InGaZnO4 (amorphous, low density, 5.53 g/cm³), O atom (bonded to 1 In, 1 Ga and 1 Zn at 1.85 to 2.10 Å), defect-free, melt-quenched sample 4 by DFT (r2SCAN) (remark: such values missed their lab check; a learned potential made the glass) -> C_Q(¹⁷O) 4.90 MHz, EFG asymmetry parameter η 0.36